LDA (VWN) gives TiVI6 (P-31m) (ε_[0001] = +0.5%, uniaxial) a net spin moment of 0.3 μB per atom.